Cu$_{7}$Au in P$\bar{6}$m2, No. 187
functional: SevenNet-l3i5 (machine-learned potential)
ΔE$_{f}$: 0.00 eV per atom

Ca4P2ClI in R-3m
functional: r2SCAN meta-GGA
ΔE$_{f}$: -1.80 eV per atom

BaFeSO$_{6}$ in P312, No. 149
functional: rSCAN
remark: doubtful: it includes the strain energy of another functional's geometry
ΔE$_{f}$: -1.74 eV per atom

HgZn$_{6}$Te$_{7}$ in I$\bar{4}$m2, No. 119
functional: DFT (PBEsol)
ΔE$_{f}$: -0.36 eV per atom

ScBi$_{3}$Al$_{2}$O$_{9}$ in C2/m, No. 12
functional: DFT (PBEsol)
ΔE$_{f}$: -2.13 eV per atom

In$_{2}$AsP in Imm2, No. 44
functional: HSE06 hybrid DFT
remark: doubtful: it includes the strain energy of another functional's geometry
ΔE$_{f}$: -0.04 eV per atom

YSeCl in Pmmn, No. 59
functional: rev-vdW-DF2
ΔE$_{f}$: -2.17 eV per atom

BaMg3O4 in Cmmm
functional: r2SCAN meta-GGA
ΔE$_{f}$: -2.55 eV per atom